| Crystal | Case | Method | Shortest bond from adsorbate N to surface Mo [Å] | Longest N-H bond length within the adsorbate [Å] |
|---|---|---|---|---|
| NH2 adsorbed on Mo(110) precovered with 1.8 CH2CHCH2 per nm² | 1.12 nm² cell | rev-vdW-DF2 | 2.17 | 1.03 |